[r²SCAN+U] Ni₂IrO₅ (space group C2/c, monoclinic): calculated energy band gap = 0.00 eV